monoclinic C$_{15}$H$_{19}$NO$_3$ (space group P2$_1$, no. 4)
functional: r2SCAN+rVV10
average net Bader charge per C atom: 0.22 e
average net Bader charge per H atom: 0.07 e
average net Bader charge per O atom: -1.18 e
average net Bader charge per N atom: -1.06 e

rhombohedral Pd$_4$As$_3$Se$_5$ (space group R3, no. 146)
functional: DFT (r2SCAN)
average net Bader charge per Pd atom: 0.09 e
average net Bader charge per As atom: 0.27 e
average net Bader charge per Se atom: -0.24 e